DFT results

Within r2SCAN+rVV10, a freestanding sheet of GeSn₂S₃Se₃ (Cm) (2 layers) is found to have a mean distance to the closest neighbouring atom of 2.545 Å, a thickness between the outermost atoms of 9.178 Å and a mean interlayer d-spacing of 6.098 Å.
Within DFT-PBE, the (112̄0) surface plane of VNbN₂ (P3m1) (9.3 Å film) is found to have a mean distance to the closest neighbouring atom of 1.898 Å, a distance between the top and bottom atomic planes of the slab of 7.916 Å and a shortest nearest-neighbor distance of 1.827 Å.
The (112̄0) surface plane of WSi₃C₄ (P3m1) (6.2 Å film) was studied in DFT-PBE, where its electron affinity χ equals 4.82 eV.
Within DFT-PBEsol, Pd on the Co site (12-fold site) in Mn₂Co₂₁B₆ (Fm3̄m) (1 in 21) is found to have a mean density of states in a window of roughly ±0.4 eV centred on EF of 1.133 states/eV per atom, a spin polarization near the Fermi level of -20.40 %, a total spin magnetic moment of the cell of 24.17 Bohr magnetons and a max. atomic spin moment ms of 2.515 Bohr magnetons.
A (010) slab of SnGeO₄ (about 7 Å thick (on the ordered crystal's own axes)) was studied in DFT-PBEsol, where its IP equals 7.46 eV.
Within HSE03, a neutral Ti vacancy in TiZrS₄ (P3m1) (24-atom cell) (remark: doubtful: the moment doesn't fit the electron count, so bands are partly filled on this k-mesh) is found to have a calculated width of the largest electronic gap close to EF of 0.243 eV, a calculated energy gap between occupied and unoccupied states of 0.000 eV, a total spin magnetic moment of the cell of 0.500 Bohr magnetons and a max. atomic spin moment ms of 0.128 Bohr magnetons.
Within DFT-PBE, GeSi₂ (C2/c) is found to have a d_min (non-H atoms only) of 2.356 Å.
Within PET-OMAD-S (machine-learned potential), Li₂Bi₂Se₃S (Imm2) is found to have a volume of 23.0 Å3/atom.
Within r2SCAN+rVV10, TiTaO₄ (Cmmm) is found to have a magnetization M of 0.13 Bohr magnetons per atom.
Within DFT-r2SCAN, ScInN₂ (P1̄) is found to have an a of 3.248 Å, a b-axis length of 5.619 Å and a c lattice constant of 8.568 Å.
Within PW91, the (100) surface plane of NbW (Cmmm) (11.2 Å film) is found to have a mean density of states in a window of roughly ±0.2 eV centred on EF of 1.174 states/eV per atom.
Within DFT-PBEsol, the (11-20) surface of Co2Al (P-3m1) (4.0 Å film) is found to have a mean density of states in a window of roughly ±0.2 eV centred on EF of 1.334 states/eV per atom, a spin polarization near the Fermi level of -47.84 % and a max. atomic spin moment ms of 1.429 Bohr magnetons.
Within r2SCAN+D3(BJ), W on the Ta site (site 1 of 2) in Ta₂NbP₃ (C2) (1 in 10) (remark: doubtful: it includes the strain energy of another functional's geometry) is found to have a ΔE_sub of 0.96 eV.
Within DFT-r2SCAN, Hg on the In site (site 2 of 5) in In₅AlP₆ (Pm) (1 in 10) (remark: doubtful: it includes the strain energy of another functional's geometry) is found to have a ΔE_sub of 1.77 eV.
A neutral Mo antisite on the Se site in a sheet of MoSe₂ (under -1% of biaxial strain in its plane, 36-atom cell) was studied in DFT-PBEsol (remark: doubtful), where its electron affinity χ equals 4.51 eV.
Within PET-OMat-S (machine-learned potential), CrNiTe2 (P-3m1) is found to have a volume of 20.0 Å3/atom.